DFT results

According to r2SCAN on r2SCAN+rVV10 geometries, a C atom (bonded to 2 F and C, and to Cu of the surface; one of 2 alike) of intact adsorbed hexafluorobutadiene on bare Cu(111) surface (surface coverage 1.14 nm⁻²) has a net Bader charge of the carbon atom in the ground state of 1.04 e, a QTAIM charge of C in the presence of the core hole, including the hole's charge of 0.25 e and an adsorbate Bader electron gain in the core-hole state (overstates charge transfer) of 0.77.